Computed values

Crystal  Space group  Case  Theory  Remark  Local moment on the As atom (charge +2, in its PAW sphere) [μB]
tungstia  P21/c  As atom occupying a W lattice site  DFT-r2SCAN  this charge state isn't settled  -0.01